Simulation summary

BeCl4Tl2 (Pnma)
functional: r²SCAN, of the electrons alone, at long wavelengths
Δn: 0.032
RI: 1.927

tetragonal ClLaO
functional: r²SCAN+D4
formation energy: -3.58 eV atom⁻¹
measured: formation enthalpy = -1011 kJ/mol

H3MoV (P4/nmm)
functional: DFT (r2SCAN)
calculated band gap Eg: 0.00 eV

Ba2MgTeO6 (Fm-3m)
functional: DFT (r2SCAN)
density: 6.44 g/cc
energy relative to competing phases: -77 meV per atom
atomisation energy per atom: 5.03 eV atom⁻¹

AgGaHgSe3 (C2221)
functional: r²SCAN+D4
DOS effective mass of electrons mde: 0.14 mₑ
minimum energy separation to the next conduction band for states near the CBM: 0.99 eV
smallest principal value of the conduction-band effective mass tensor: 0.13 mₑ
m*e along the heaviest axis: 0.16 mₑ
energy separation to the next conduction band at the CBM: 1.08 eV
DOS effective mass md* for holes: 2.67 mₑ

Cd2ZrF8·6H2O (C2/c)
functional: r²SCAN+rVV10
lowest optical phonon frequency: 37 cm⁻¹
highest Γ-point phonon frequency including LO–TO splitting: 3486 cm⁻¹

ClLaO3 (Pcca)
functional: DFT (r2SCAN)
ε∞: 3.59

AuPdSb2 (P-3m1)
functional: linear response in PBEsol
electron-phonon coupling constant λ: 0.53

Ag5Te4Tl (I-4m2), non-spin-polarized
functional: DFT (r2SCAN)
density: 7.48 g/cc
atomisation energy per atom: 2.65 eV atom⁻¹
density of states at the Fermi energy: 0.471 per eV per atom

O24P5Tl18V (P3)
functional: r²SCAN+rVV10
calculated band gap Eg: 2.76 eV

I2LaLiO (P4/nmm)
functional: hybrid DFT (HSE06)
calculated Eg (direct): 4.84 eV

CF2Sm2 (P-3m1)
functional: DFT (r2SCAN)
remark: 4f levels left out
calculated band gap Eg: 1.20 eV

IrLaSi (P213)
functional: DFT (r2SCAN)
bulk modulus B: 118 GPa

F4Li2Ni (I4/mmm), compare: mixture
functional: RPBE
GGA-RPBE atomic volume: 10.87 A^3/atom
RPBE formation energy: -2.313 eV atom⁻¹
maximum atomic moment m_max at the RPBE level: 1.60 μ_B

PtAu2Al6 (P-3m1)
functional: r²SCAN, from the optical spectrum
ħω_p (Drude): 7.39 eV

Cl3CsLi2 (Imm2)
functional: DFT (r2SCAN)
ε∞: 2.53
wavenumber of the lowest optical phonon at the Γ point: 56 cm⁻¹
highest Γ-point phonon frequency including LO–TO splitting: 430 cm⁻¹
average frequency of the IR-active modes: 88 cm⁻¹